Compound & Space group & Functional & Formation energy per atom [eV/atom] \\
\hline
Ca2MgCu & Cmcm, #63 & r²SCAN & -0.03 \\
W2TeSe2S & P3m1, #156 & r2SCAN+rVV10 & -0.51 \\
Sr2CaPt4Sb3 & P-4m2, #115 & r²SCAN & -0.93 \\
TlBiCuCl6 & C2 & r2SCAN+rVV10 & -1.05 \\
K4Nb8SiO18(PO4)4 & P-4m2 & r²SCAN & -2.77 \\
Pd4Au4Sn & I4/mmm, #139 & r²SCAN & -0.18 \\
C14H11N3S2 & P-1, #2 & r2SCAN+rVV10 & 0.04 \\
BaTiSiO5 & C2/c, #15 & r²SCAN & -3.23 \\